Computed values

crystal, symmetry, system, functional, remark, result
PtCu5, P-3m1, -, PBEsol, -, ΔHf -0.03 eV per atom
orthorhombic NiSi, "Pnma, #62", "(0 0 1) face, 8.4 Å film", PBE, -, E_surf 1.89 J/m2
rhombohedral GaS, "R3̄m, #166", "two-dimensional crystal, 1 layer", r²SCAN+D3(BJ), -, energy of cleavage 0.26 J/m2
orthorhombic SrPbZrTiO₆, "Pmm2, #25", -, PBEsol, -, ΔHf -2.87 eV per atom
monoclinic Nb₂W₂Mo, "C2/m, #12", "(1 0 0) face, 12.9 Å film", PBEsol, -, vacuum work function 3.28 eV
trigonal PtNi₂CuAl₆, "P3m1, #156", -, EAM (force field), -, elastic stiffness coefficient c44 17.18 GPa; Voigt-Reuss-Hill Poisson ratio ν_VRH 0.439; polycrystalline longitudinal sound velocity 4.122 km/s; polycrystalline shear wave velocity 1.358 km/s; θD from elastic constants 183.3 K
tetragonal Li₂PdH₄, "I4/mmm, #139", "(1 0 1) face, 7.4 Å film", SCAN, doubtful: it includes the strain energy of another functional's geometry, E_surf 0.26 J/m2
cubic PbGe, "F4̄3m, #216", "antimony atom occupying a germanium lattice site (SbGe), 1 in 16", SevenNet-0 (machine-learned potential), -, ΔE_sub -0.40 eV